With vdW-DF-cx, we obtain for Nb$_{2}$NiPt [Pmm2, No. 25] (1/1 SL) a computed bandgap of 0.00 eV.